Calculated properties

## CaRuCoSi$_2$ (space group I$\bar{4}$m2, tetragonal)
PBEsol results
lowest optical phonon at the zone centre (negative if imaginary): 189.3 cm⁻¹

## bismuth oxytelluride (space group I4/mmm, tetragonal), niobium replacing bismuth, sublattice concentration 1/10
PBEsol results
density of states within about 0.4 eV of the Fermi level: 0.256 states/eV per atom

## V$_2$CuAu$_3$ (space group Pm, monoclinic)
r²SCAN results
magnetic moment: 0.7 μB per atom

## Pt3Se4Te2, Bi substituting for Pt (next to 3 Se and 3 Te) in a sheet, 1 in 9
PBEsol results
remark: doubtful
ionization energy: 4.8 eV

## FePd$_2$Ni$_5$(100) (space group I4/mmm, tetragonal), 9.1 Å slab
HSE12s results
density of states within about 0.2 eV of the Fermi level: 0.239 states/eV per atom
spin polarisation near the Fermi level: -11.65 %
largest spin moment on one atom: 3.448 μB

## Si$_2$GeSn (space group R$\bar{3}$m, rhombohedral), cobalt replacing silicon (next to 3 Ge and 1 Sn), sublattice concentration 1/16
HISS results
density of states within about 0.4 eV of the Fermi level: 0.105 states/eV per atom

## Ti$_3$PdAl$_2$(100) (space group Cmmm, orthorhombic), 7.6 Å slab
PBEsol results
surface energy: 2.0 J/m²

## Nb2TiSe6 (space group C2/m), sheet, 2 layers
MS-PBEl results
density of states within about 0.2 eV of the Fermi level: 0.557 states/eV per atom

## Ti$_6$CoGa$_2$ (space group P$\bar{6}$2m, hexagonal), neutral hydrogen interstitial defect, simulation box of 27 atoms
r²SCAN results
density of states within about 0.4 eV of the Fermi level: 1.030 states/eV per atom

## C54 titanium disilicide, potassium replacing titanium, 25% K substitution
PBEsol results
density of states within about 0.4 eV of the Fermi level: 0.486 states/eV per atom

## Sc$_2$GaAl$_2$N$_5$ (space group R3m, rhombohedral), germanium replacing aluminum (site 2 of 2), sublattice concentration 1/8
r2SCAN+rVV10 results
substitution energy: 4.2 eV

## Cu$_4$Zn$_2$Ge$_2$S$_4$Te$_3$Se (space group P1, triclinic)
PET-OMAD-S (machine-learned potential) results
volume: 21 Å³ per atom

## PbSbO$_2$I(100) (space group Cmcm, orthorhombic), 5.7 Å slab
r²SCAN results
surface energy: 0.4 J/m²

## Bi$_2$S$_2$Se (space group Immm, orthorhombic), arsenic replacing selenium, 20% As substitution
HSE06 results
remark: doubtful: the cells may differ in a second way, such as a distortion that only some of them made, so their differences needn't come from the stated change
calculated widest gap near the Fermi level: 0.993 eV
calculated gap between filled and empty levels: 0.993 eV

## Sr2MgZn (space group P4/mmm), (110) surface, 8.2 Å film
HSE06 results
calculated band gap: 0.0 eV

## W$_2$S$_2$SeTe (space group P3m1, trigonal), neutral sulfur vacancy (site 3 of 4), 36 atoms per supercell, pure elements as reference
HSE06 results
remark: doubtful: it includes the strain energy of another functional's geometry
formation energy: 3.7 eV

## YZrZn (space group Cmcm, orthorhombic), neutral interstitial zirconium, simulation box of 36 atoms
r²SCAN results
density of states within about 0.4 eV of the Fermi level: 0.826 states/eV per atom

## Hf$_2$CN$_4$(10$\bar{1}$1) (space group P$\bar{3}$m1, trigonal), 8.5 Å slab
vdW-DF-C09 results
surface energy: 1.2 J/m²

## PrTiGe(100) (space group P4/nmm, tetragonal), 8.0 Å slab
PBEsol results
spin polarisation near the Fermi level: 71.72 %
largest spin moment on one atom: 2.308 μB

## CdZnSeTe (space group R3m)
HISS results
calculated widest gap near the Fermi level: 1.091 eV
calculated gap between filled and empty levels: 1.091 eV

## VMo(101) (space group P4/nmm, tetragonal), 10.9 Å slab
PBEsol results
work function: 4.2 eV

## η-AuSn$_4$(010) (space group Ccce, orthorhombic), 17.6 Å slab
HSE06 results
remark: doubtful: it includes the strain energy of another functional's geometry
surface energy: 0.4 J/m²

## Sc$_4$S$_3$ (space group Cmmm, orthorhombic), bromine replacing sulfur (site 1 of 2), sublattice concentration 1/12
PET-OMAD-S (machine-learned potential) results
substitution energy: 2.1 eV

## Li7TaO6 (space group R3), Na substituting for Li (site 2 of 3), 1 in 14
DD-RSH-CAM results
calculated widest gap near the Fermi level: 8.152 eV
calculated gap between filled and empty levels: 8.152 eV